{"compound": "C2H4 adsorbed on Mo(110), with half a layer of O in threefold hollows (2×1)", "system": "coverage 0.89 per nm², intact", "method": "RPBE", "remark": "a bond of the surface opens", "closest bonding distance of adsorbate C to surface Mo [Å]": 2.23}